{"formula": "CrCs4S4", "sg": "No. 121", "xc": "MACE-MPA-0+D3(BJ) (machine-learned potential)", "V/N [Å3/atom]": 36.3}
{"formula": "WHf4S4Se6", "sg": "No. 156", "xc": "vdW-DF3-opt1", "V/N [Å3/atom]": 22.3}
{"formula": "ZnNa2SiSe4", "sg": "No. 82", "case": "at 2 GPa", "xc": "PET-MAD-S 1.6 (machine-learned potential)", "V/N [Å3/atom]": 23.8}
{"formula": "W3NbSe5Te3", "sg": "No. 156", "case": "+3% uniaxial strain along [0001]", "xc": "rVV10", "V/N [Å3/atom]": 24.2}
{"formula": "Zn2Au2Pb3P4", "sg": "No. 164", "xc": "r2SCAN meta-GGA", "V/N [Å3/atom]": 21.8}
{"formula": "cadmium diarsenide", "sg": "No. 98", "case": "-1.6% biaxial strain in the (100) plane", "xc": "HSE06 hybrid DFT", "V/N [Å3/atom]": 25.2}
{"formula": "Sn2C3", "sg": "No. 74", "xc": "r2SCAN+D3(BJ)", "V/N [Å3/atom]": 19.3}
{"formula": "Ag4LuYO8", "sg": "No. 82", "xc": "SevenNet-l3i5 (machine-learned potential)", "V/N [Å3/atom]": 12.8}
{"formula": "AlRuLa3", "sg": "No. 69", "xc": "GGA-PBEsol", "V/N [Å3/atom]": 25.9}
{"formula": "In6Hf10N", "sg": "No. 162", "xc": "r2SCAN meta-GGA", "V/N [Å3/atom]": 20.5}
{"formula": "Nb2La2BaO9", "sg": "No. 139", "xc": "MACE-MPA-0 (machine-learned potential)", "V/N [Å3/atom]": 14.8}
{"formula": "C2H6ISb", "sg": "Pbca", "xc": "r2SCAN+D3(BJ)", "V/N [Å3/atom]": 14.6}
{"formula": "CsCl-type InPd", "case": "+1.5% biaxial strain in the (111) plane", "xc": "HSE06 hybrid DFT", "V/N [Å3/atom]": 17.8}
{"formula": "IrSr6O", "sg": "No. 162", "case": "+1.6% uniaxial strain along [0001]", "xc": "GGA-PBEsol", "V/N [Å3/atom]": 38.8}
{"formula": "Mn2CoPd3", "sg": "Cmmm", "xc": "SOGGA", "V/N [Å3/atom]": 13.5}
{"formula": "Zn2SrCs2S4", "sg": "No. 12", "xc": "r2SCAN meta-GGA", "V/N [Å3/atom]": 28.2}